Formula  Space group  System  Method  Result
LiGaSe2  Pna21  at 600 K  r2SCAN  median phonon mean free path for heat conduction 57 nm; median group velocity of heat-carrying phonons 1.9 km/s; median phonon lifetime (heat-carrying modes) 29 ps
zinc(II) oxide  P6$_{3}$mc, No. 186  -  r2SCAN  average phonon frequency of the Zn atoms 185 1/cm; average phonon frequency of the O atoms 452 1/cm